r²SCAN predicts that Al4 Ga1 La2 Zn3 [P-4m2, tetragonal] has a nearest neighbours (Zn–Al) of 2.49 Å, a nearest neighbours (Ga–Al) of 2.59 Å and a nearest neighbours (La–Al) of 3.28 Å.

r²SCAN+rVV10 predicts that Ca4 Pt1 [Cmce, orthorhombic] has a nearest neighbours (Ca–Pt) of 2.79 Å.

r²SCAN+rVV10 gives K5 Sb3 Sn1 [P21/c, monoclinic] a field gradient Vzz (Sn) of -5.65 ×10²¹ V/m² and a field gradient's asymmetry (Sn) of 0.75.

r²SCAN + spin-orbit coupling gives C16H11ClN2O4 [P-1, triclinic] a r2SCAN gap with the coupling of 2.34 eV.

r²SCAN gives O6 Pa2 Th1 [P-3m1, trigonal] an energy of formation of -3.9 eV/atom.

r²SCAN+rVV10 gives In1 Se3 Sn2 [I4/mmm, tetragonal] an absorption of a small sphere in water (400 to 700 nm) of 10 μm²/μm³ and an absorption of a small sphere in water (700 to 1350 nm) of 3.9 μm²/μm³.

r²SCAN predicts that Eu1 Ge1 [Cmcm, orthorhombic] has a permittivity at 633 nm (ε1) of 8.8 and a permittivity at 633 nm (ε2) of 9.5.

r²SCAN+U predicts that Li3Ni2(CO3)4 [P1] has an energy above hull of 88 meV/atom and a density of 2.82 g/cm³.

r²SCAN shifted to the HSE06 gap predicts that Li4 O6 Sb1 Tl1 [C2/m, monoclinic] has an onset of direct absorption at 1 per μm of 3.57 eV, a calculated onset above band gap of 0.76 eV, an onset of direct absorption at 10 per μm of 4.28 eV, a direct absorption at 589 nm of 0.00 per μm and an efficiency of an ideal solar cell 0.5 μm thick by direct absorption of 0.9 %.

r²SCAN+rVV10 shifted to the HSE06 gap gives Fe1 In2 Se3 Te1 [P1, triclinic] a refractive index at 589 nm (at 48° from c) of 2.85, a refractive index at 589 nm (at 13° from b) of 2.95 and a refractive index at 589 nm (at 13° from a) of 3.02.

r²SCAN+rVV10 gives La5 Se4 Zn1 [I4/mmm, tetragonal] an interband ε2 (0.5 eV) of 53, an interband ε2 (0.75 eV) of 36, an interband ε2 (1 eV) of 28, an interband ε2 (1.25 eV) of 14, an interband ε2 (1.5 eV) of 7.7 and an interband ε2 (2 eV) of 5.6.

r²SCAN predicts that B4 Co5 Hf2 [Fmmm, orthorhombic] has a resistivity times mean free path along worst axis of 25.2 ×10⁻¹⁶ Ω m².